According to binary-encounter-Bethe (BEB) theory on G0W0 levels//ωB97X-D3(BJ), gaseous SiH3CH2SiH2Me (name: 1,3-disilabutane) (remark: not checked against measurements) has a total EI cross section (100 eV) of 13.9 Å², a total EI cross section (200 eV) of 10.5 Å², a total EI cross section (500 eV) of 5.90 Å² and a total EI cross section (1000 eV) of 3.51 Å².
At the binary-encounter-Bethe (BEB) theory on G0W0 levels//ωB97X-D3(BJ) level, gaseous NClBr (name: bromochloronitrogen) (remark: not checked against measurements) shows a total EI cross section (100 eV) of 8.85 Å², a total EI cross section (200 eV) of 6.88 Å², a total EI cross section (500 eV) of 3.96 Å² and a total EI cross section (1000 eV) of 2.38 Å².
According to binary-encounter-Bethe (BEB) theory on G0W0 levels//ωB97X-D3(BJ), gaseous TiF4(C2H4) (name: (ethylene)tetrafluorotitanium) (remark: not checked against measurements) has a total EI cross section (100 eV) of 12.9 Å², a total EI cross section (200 eV) of 11.3 Å², a total EI cross section (500 eV) of 7.29 Å² and a total EI cross section (1000 eV) of 4.59 Å².
According to binary-encounter-Bethe (BEB) theory on G0W0 levels//ωB97X-D3(BJ), gaseous ZnCl2 (name: zinc dichloride) (remark: not checked against measurements) has a total EI cross section (100 eV) of 9.18 Å², a total EI cross section (200 eV) of 7.54 Å², a total EI cross section (500 eV) of 4.70 Å² and a total EI cross section (1000 eV) of 2.97 Å².